Simulation summary

Calculations on SrHOCl in P6_3mc ((11-20) in-plane biaxial strain of +1.5%) with MS-PBEl yield an average volume per atom of 20.0 Å3/atom.